{"formula": "Ta₂WCN₂", "sg": "No. 38", "xc": "GGA-PBE", "remark": "without LO-TO splitting", "ω_max(Γ) [cm⁻¹]": 739}
{"formula": "(112̄0)-oriented Mg₃SSeTe surface", "sg": "No. 156", "case": "film 4.3 angstroms in thickness", "xc": "GGA-PBEsol", "ionisation energy [eV]": 6.27}